DFT results

With r2SCAN meta-GGA, we obtain for (0001) cleavage with Be replacing Ru atoms at the fracture plane in Ru (P63/mmc) (1 Be per 4 primitive in-plane unit cells (planar density 3.95 × 10¹⁴ cm⁻²), electrically neutral cell, fracture plane between layers initially 2.13 Å apart) (remark: not checked against measurements) a change in work of separation per Be solute atom vs. the undoped crystal, without surface relaxation of -0.86 eV, a maximum traction under rigid separation of 36.2 GPa and a relative change in peak traction with respect to the pure crystal of -8.6 %.

With scalar-relativistic Hartree-Fock, we obtain for the isolated neutral S–Se diatomic system (lowest potential curve found, separated-atom asymptote set to zero) (remark: not checked against measurements) an interaction potential at an internuclear distance of 1.8 Å of -0.815 eV and an interaction potential at an internuclear distance of 2 Å of -1.715 eV.

With DFT (PBEsol), we obtain for Au on Ga's site in ZnInGaO4 (R3m) (ordered model, neutral) a distance between Au and its nearest O neighbour of 1.99 angstrom, a radial force constant of the shortest Au–O pair of 14.6 eV/Å², a d(Au–O) for the 2nd closest O atom of 2.00 angstrom, an Au–O stretching force constant for the 2nd nearest O atom of 13.7 eV/Å², a gold–oxygen separation for the 3rd to 4th closest neighbouring oxygen atoms of 2.02 angstrom and a k_stretch(Au–O) for the 3rd–4th nearest O of 11.3 eV/Å².

With LDA on r2SCAN+rVV10 geometries, we obtain for a free-standing β-Ga2O3 (-201) slab (C2/m phase) with 6 cation layers (indices based on a 12.2 × 3.0 × 5.8 Å unit cell, 2×1 supercell, coverage of 6 H2O per 45 Å² on each side) (remark: not checked against measurements) an energy relative to the bulk β (C2/m) phase and free H2O at 0 K of -412.5 meV per cation.

With ωB97X-D3(BJ), we obtain for the abstraction Al(CH3)3(g) + H(g) → Al(CH2)(CH3)2(g) + H2(g) a change in entropy from reactants to products at 298 K and 1 bar of 24.6 J/(mol K) and a zero-point energy correction to the reaction enthalpy of -6.0 kJ mol⁻¹.

With r2SCAN+rVV10, we obtain for an isolated slab with 8 metal-atom layers built from bulk ferroelectric Pca21 ZrO2 in the (101) orientation (polar along c, each face carrying 5 H2O per 37 Å² surface cell) (remark: not checked against measurements; it may have no barrier to the lower form; only metastable) a mean Bader charge of H2O bound to no cations (at the polarization's negative face) of 0.00 e, an average bond length of H2O coordinated to 1 cation on the negatively polarized surface of 2.25 angstrom and an avg. Bader partial charge of H2O (bound to 1 cation, negative polar surface) of -0.02 e.

Calculations on an O atom (bonded to 2 In and 2 Ga; 2.88 Å from the defect) at an O vacancy holding one H (charge -1; as H on metal; the missing O was bonded to 4 In; nearest metals In at 2.1 Å, In at 2.3 Å, In at 2.3 Å, In at 2.6 Å and Ga at 3.1 Å) in amorphous indium gallium oxide with an atomic In:Ga ratio of 1:1 with r2SCAN meta-GGA (remark: such values missed their lab check; a learned potential made the glass; it may ionize in a larger cell; metals trap two of the electrons, and in HSE06 such forms are almost never as stable as charge +1) yield a NQCC C_Q for ¹⁷O of -1.65 MHz and an EFG tensor asymmetry of 0.81.

With transition-state theory on RPBE//r2SCAN+rVV10, we obtain for the reaction O-HfCl3* + MeOH → O-HfCl2(OMe)* + HCl (co-reactant's ligand exchange; following O-H* + HfCl4 → O-HfCl3* + HCl; the grafted Hf is bonded to one O and one OH of the surface) on hydroxylated α-cristobalite SiO2(101) with 4.9 single silanols per nm² (1.63 nm² surface cell) (remark: r2SCAN+rVV10 missed its lab check on barriers; the products lie above the transition state) a log10 of the rate constant in s⁻¹ from the adsorbed state at 400 °C of 6.8.

With r2SCAN+rVV10, we obtain for Al0.67Sc0.33N:Gd (16.7 cat%), layered hexagonal structure with the layers fixed flat (unstressed, disorder represented by a single Al24Sc16Gd8N48 quasirandom cell) a Bader charge of Al (average) of 2.49 e, a Bader charge of Sc (average) of 1.88 e, a Bader charge of Gd (average) of 1.85 e and a Bader charge of N (average) of -2.18 e.

With r2SCAN+rVV10, we obtain for the Al(111)/wz-Zn0.67Mg0.33O(0001)/Al(111) heterostructure under short-circuit conditions (8 cation planes thick, ordered alloy with zigzag chains of the rarer cation, fcc Al strained to fit the film, single domain) (remark: this method missed its lab check; an electrode reconstructed; an interface reacted; carriers spilled into the film in r2SCAN+rVV10, so barriers and fields reflect a pinned band edge, not the interface; includes any change in the interface's bonding) a Δφ_Bn on switching P from pointing toward the electrode to pointing away from it of 0.01 eV, a change in electron barrier height on polarisation reversal (away from the electrode minus towards it, rescaled to a thick film) of 0.01 eV and an effective screening length of the metal–ferroelectric interface of 0.001 angstrom.

With rev-vdW-DF2, we obtain for the transition state for diffusion of H into the Al-terminated Al3Ti(110) surface (1.4 H atoms/nm², between its most stable site on the surface and that up to 2.15 Å deep) a vertical position of H above the clean surface's outermost atoms of -1.73 angstrom, a distance between H and the closest Al atom of 1.79 angstrom, a distance between H and the closest Ti atom of 1.82 angstrom and a Bader charge on H of -1.05 e.

Calculations on V_O in amorphous In-Ga-Zn-O (In:Ga:Zn = 5:1:6 at. ratio) with HISS (remark: a learned potential made the glass; not checked against measurements) yield a σ of the lowest one-hop vacancy barrier over sites, charge +2 of 0.27 eV.

Calculations on the gas-phase reaction [GaMe2(NEtMe)]2 → 2 GaMe2(NEtMe) with a collision-limit estimate on ωB97M(2)//PBE0-D3(BJ) (remark: not checked against measurements) yield a log10 of an upper bound on the high-pressure rate constant in s⁻¹ at 200 °C of 0.6, a log10 of an upper bound on the high-pressure rate constant in s⁻¹ at 300 °C of 4.1 and a log10 of an upper bound on the high-pressure rate constant in s⁻¹ at 400 °C of 6.5.

Calculations on near-interface oxygen vacancy in a-HfO2/a-In3GaZn2O8 (2.9 Å into the amorphous In3GaZn2O8 from interface 1, total charge +2, reaction: H in the O vacancy + H on a nearby anion → the vacancy + H2) with r2SCAN meta-GGA (remark: one path at one site in one model; an end point may not be fully relaxed; more than one step, with one saddle converged; not checked against measurements) yield an E_a (forward) of 0.74 eV and a reverse barrier of 0.51 eV.

With r2SCAN+rVV10, we obtain for an O vacancy near the interface of HfO2/SiO2 on Si(001) (0.1 Å into the amorphous HfO2 from interface 2, the first interface of SiO2 with HfO2, total charge 0, reaction: the O vacancy + H2 → 2 H on its cations) (remark: one path at one site in one model; not checked against measurements) an E_a (forward) of 0.16 eV, a reverse barrier of 1.85 eV and a reaction energy (negative = exothermic) of -1.69 eV.

With r2SCAN+rVV10, we obtain for an O atom (bonded to H and C) of intact adsorbed acetic acid on clean Ir(111) (surface coverage 0.98 nm⁻²) an interatomic distance between bonded O and H atoms of 1.00 angstrom, an interatomic distance between bonded O and C atoms of 1.30 angstrom and a Δz above the uppermost heavy atom of the adsorbate-free surface of 3.0 angstrom.